Computed values

the aqueous oxidation of the Si-H bond of SiH(CH3)2-H (a cluster model of hydrogen-rich SiC or SiCO) by H2O2, 3 further explicit waters, etchant at 1 mol/L, one-step oxidation by r2SCAN-D4/SMD//B3LYP-D4 (remark: this method missed its lab check; the change with temperature is unreliable; another saddle is lower in this method) → log10 of the Eyring rate constant per bond (s⁻¹) at 80 °C and 1 M etchant -5.2
the aqueous oxidation of the Si-As bond of SiH2(OH)-AsH2 (a cluster model of arsenic-doped silicon) by H2O2 with HF, 3 further explicit waters, etchant at 1 mol/L, its parts already together, multistep oxidation by LC-ωPBE-D3(BJ)/SMD//B3LYP-D4 (remark: this method missed its lab check; the change with temperature is unreliable) → log₁₀(k_TST/s⁻¹) per bond (80 °C, [preassociated etchant] = 1 M) -2.4
Mo-N scission by HCl at an oxidized Mo nitride surface (aqueous, cluster model MoO2(OH)-NHMoO2OH), 3 further explicit waters, etchant at 1 mol/L, its parts already together, a path on which the metal first binds the new group by ωB97M-V/C-PCM//B3LYP-D4 (remark: this method missed its lab check; the change with temperature is unreliable; the metal has fewer neighbors than in many solids, so may react far more easily than its film; the metal may hold too few waters; ωB97M-V's barriers on metals are below measured ones; forms with a further bridge, which can be much lower, were left out) → log₁₀(k_TST/s⁻¹) per bond (80 °C, [preassociated etchant] = 1 M) 7.6
attack by the O atom of aqueous NH2OH on Ta2O5 (modeled by the TaO(OH)2-OTaO(OH)2 cluster) with rupture of the Ta–O bond, 3 further explicit waters, etchant at 1 mol/L, a path on which the metal first binds the new group by PBE0-D3(BJ)/SMD//B3LYP-D4 (remark: this method missed its lab check; the change with temperature is unreliable; the metal has fewer neighbors than in many solids, so may react far more easily than its film; the metal may hold too few waters; ωB97M-V's barriers on metals are below measured ones; forms with a further bridge, which can be much lower, were left out) → log10 of the Eyring rate constant per bond (s⁻¹) at 80 °C and 1 M etchant 4.4
aqueous cleavage of the Si-C bond of SiF3-CH2SiH3 (a cluster model of SiC or SiCO) by water (helped by ethylenediamine), 3 further explicit waters, etchant at 1 mol/L, associative path by ωB97M-V/C-PCM//B3LYP-D4 (remark: this method missed its lab check; the change with temperature is unreliable) → log10 of the Eyring rate constant per bond (s⁻¹) at 80 °C and 1 M etchant -7.7
reaction of neutral HF with Si(OH)3-CH2F in water that breaks the Si-C bond (cluster model of an as-made or post-plasma low-k film), 3 further explicit waters, etchant at 1 mol/L, associative path by LC-ωPBE-D3(BJ)/SMD//B3LYP-D4 (remark: this method missed its lab check; the change with temperature is unreliable) → log10 of the Eyring rate constant per bond (s⁻¹) at 80 °C and 1 M etchant -11.9
aqueous scission of the Si-Si bond in Si(OH)-Si by OH⁻ together with N(CH3)4⁺ at the corner of a 10-atom silicon cage terminated with H, a cluster model of Si (111), 3 further explicit waters, etchant at 1 mol/L, its parts already together, direct path with no adduct by r2SCAN-D4/SMD//B3LYP-D4 (remark: this method missed its lab check; the change with temperature is unreliable; a lower path may exist) → log₁₀(k_TST/s⁻¹) per bond (80 °C, [preassociated etchant] = 1 M) 2.6
Si–O bond cleavage in Si(OH)F2-OSiH3 (a cluster model of SiO2) by H3PO4 in aqueous solution, 2 further explicit waters, etchant at 1 mol/L, associative path by PBE0-D3(BJ)/SMD//B3LYP-D4 (remark: this method missed its lab check; the change with temperature is unreliable) → log10 of the Eyring rate constant per bond (s⁻¹) at 80 °C and 1 M etchant 4.5, log10 of the Eyring rate constant per bond (s⁻¹) at 160 °C and 1 M etchant 4.4
solution-phase (water) cleavage of Ge-H in cluster GeH(SiH3)2-H representing SiGe, by H2O aided by H3PO4, 3 further explicit waters, etchant at 1 mol/L, direct path with no adduct by LC-ωPBE-D3(BJ)/SMD//B3LYP-D4 (remark: this method missed its lab check; the change with temperature is unreliable; ωB97M-V's barriers for Ge and SiGe are far above those from measured etch rates) → log10 of the Eyring rate constant per bond (s⁻¹) at 80 °C and 1 M etchant -11.1, log10 of the Eyring rate constant per bond (s⁻¹) at 160 °C and 1 M etchant -8.4
cleavage of the Mo–O bond by aqueous OH⁻ in the MoO2(OH)-OMoO2OH cluster model of MoO3, 1 further explicit water, etchant at 1 mol/L, hydrolysis by LC-ωPBE-D3(BJ)/SMD//B3LYP-D4 (remark: this method missed its lab check; the change with temperature is unreliable; the metal has fewer neighbors than in many solids, so may react far more easily than its film; the metal may hold too few waters; with so few waters the barrier may be far off; ωB97M-V's barriers on metals are below measured ones; forms with a further bridge, which can be much lower, were left out) → log10 of the Eyring rate constant per bond (s⁻¹) at 80 °C and 1 M etchant 10.8
the aqueous cleavage of the Si-N bond of Si(OH)3-NH2 (a cluster model of silicon nitride) by HF, 2 further explicit waters, etchant at 1 mol/L, associative path by r2SCAN-D4/SMD//B3LYP-D4 (remark: this method missed its lab check; the change with temperature is unreliable; ωB97M-V's Si-N barriers are far below those from measured etch rates) → log10 of the Eyring rate constant per bond (s⁻¹) at 80 °C and 1 M etchant 9.4
hydrolytic Si–N scission mediated by aqueous H3PO4 in a Si(NHSiH3)2(NH2)-NH2 cluster representing silicon nitride, 3 further explicit waters, etchant at 1 mol/L, associative path by ωB97M-V/C-PCM//B3LYP-D4 (remark: this method missed its lab check; the change with temperature is unreliable; another of the molecules may react from a side branch more easily; ωB97M-V's Si-N barriers are far below those from measured etch rates) → log10 of the Eyring rate constant per bond (s⁻¹) at 80 °C and 1 M etchant 4.2, log10 of the Eyring rate constant per bond (s⁻¹) at 160 °C and 1 M etchant 5.7